DFT results

formula & system & functional & remark & result \\
\hline
monoclinic HfO$_{2}$ & complex formed by silicon on the hafnium site and scandium on the hafnium site, charge -2, spin 1/2, about C1 symmetry, nucleus: O with 3 Hf at 2.07 to 2.13 Å, 2.8 Å from the atom with the most spin & DFT-HSE06 & - & Fermi contact hyperfine coupling a$_{iso}$ of ¹⁷O -42.2 MHz; anisotropic ¹⁷O hyperfine coupling constant b (A∥ = a + 2b) -4.18 MHz; ¹⁷O quadrupole coupling constant 1.01 MHz; asymmetry of the EFG tensor 0.46; local spin population from Voronoi analysis 0.049 electrons; N$_{s}$↑ − N$_{s}$↓ in the atom's PAW sphere 0.005 electrons \\
reactant complex of the gas-phase reaction Mo(MeCp)(CO)2(NO) + SiH(OSiH3)3 → MoH(CO)2(NO) + Si(OSiH3)3(cyclo[C(CH3)CHCHCHCH]) & singlet; second reactant: a molecular model of a hydride; surface modeled: silica & ωB97X-D3(BJ) & - & r(Si–C) for the bond made in the reaction 4.51 Å; Mayer bond order (MBO) of the Si–C bond created during the reaction 0.00 \\
hexagonal La$_{2}$O$_{3}$ with a bare (0001) surface & Cl atom (in Cl2HSi; bonded to Si, and to La of the surface; one of 2 alike) of reacted SiHCl3 (split into Cl2HSi (on La and O) and Cl (on La)), coverage 0.83 per nm² & PBEsol ΔSCF on r²SCAN+rVV10 geometries & not checked against measurements; other products may be lower; a little less sure, as it converged slowly & chemical shift ΔE$_{b}$ of the chlorine 2p3/2 binding energy relative to chlorine bonded to silicon in SiHCl$_{3}$ vapour -1.92 eV \\
uncovered (100) face of Si$_{0.5}$Ge$_{0.5}$, reconstructed into asymmetric dimers with primitive (2×2) periodicity & Si atom (bonded to 3 C and N) of intact adsorbed SiMe3(NMe2), coverage 0.82 per nm² & PBEsol ΔSCF on r²SCAN+rVV10 geometries & not checked against measurements; one random arrangement of the alloy & Si 2p3/2 core-level shift (CLS) referenced to Si with one N and 3 C neighbors in the free SiMe3(NMe2) molecule 0.63 eV \\
rutile SnO$_{2}$ & molybdenum on the tin site, charge 0, spin 1, about C2h symmetry, nucleus: O with 1 Mo at 2.03 Å and 2 Sn at 2.07 to 2.08 Å, 2.03 Å from the atom with the most spin, mean of 2 alike & r²SCAN on HSE06 geometries & - & ¹⁷O quadrupole coupling constant 4.57 MHz; local spin population from Voronoi analysis 0.046 electrons \\
amorphous In-Ga-Zn oxide (In:Ga:Zn = 3:1:1) & O atom (neighbours In at 2.01 Å (which has 5 O), In at 2.05 Å (5 O), In at 2.09 Å (5 O); 2.54 Å from the defect) at an O vacancy with one H 2.9 Å away (charge -1; as H on metal; the missing O was bonded to 2 In, 1 Ga and 1 Zn; the metals nearest to the vacant site are In at 1.4 Å, Ga at 1.7 Å, In at 2.5 Å, Zn at 2.5 Å and In at 3.6 Å) & DFT-r2SCAN & such values missed their lab check; a learned potential made the glass; metals trap two of the electrons, and in HSE06 such forms are almost never as stable as charge +1 & electric quadrupole coupling constant C_Q of the O-17 nucleus 4.77 MHz; asymmetry η$_{Q}$ of the quadrupole coupling tensor 0.59 \\
Ga-Zn-O in the amorphous phase (Ga:Zn at. ratio 5:1) & O atom (neighbours Ga at 1.93 Å (which has 4 O), Ga at 1.95 Å (5 O), Ga at 1.95 Å (3 O), Zn at 2.37 Å (6 O); 2.67 Å from the defect) at an O vacancy (charge 0; the missing O was bonded to 3 Ga; nearest metals Ga at 1.5 Å, Ga at 1.6 Å, Ga at 2.8 Å, Ga at 3.1 Å and Ga at 3.7 Å) & HSE06 on r²SCAN geometries & such values missed their lab check; a learned potential made the glass & electric quadrupole coupling constant C_Q of the O-17 nucleus 2.53 MHz; asymmetry η$_{Q}$ of the quadrupole coupling tensor 0.47 \\
C substituting for O near the a-Al$_{2}$O$_{3}$/a-InGaZnO$_{4}$ interface & 0.1 Å into the amorphous InGaZnO4 from interface 2 & DFT-r2SCAN & one site in one model; one charge is only metastable; the same calculation in HSE06 missed its lab check & defect level (0/-1) above E$_{V}$ of a-InGaZnO$_{4}$ 2.69 eV \\